{"formula": "Pt2PdSi4", "sg": "R-3m", "case": "(10-11) surface, 9.9 Å film", "xc": "MACE-MPA-0 (machine-learned potential)", "surface energy [J/m2]": 0.98}
{"formula": "Ti2Zr3O5", "sg": "C2/m", "xc": "r2SCAN meta-GGA", "energy of formation [eV/atom]": -2.74}